Calculated properties

Q: What does r2SCAN + SOC give for cubic BaSrHgSn (F-43m)?
A: The valence spin splitting is 29 meV, the conduction spin splitting is 120 meV and the conduction spin splitting coefficient α is 3.0 eV Å.

Q: What does r2SCAN + SOC give for monoclinic SrSn(AsO4)2 (C2/m)?
A: The valence spin splitting is 0.00 meV, the valence spin splitting coefficient α is 0.00 eV Å, the conduction spin splitting is 0.00 meV and the conduction spin splitting coefficient α is 0.00 eV Å.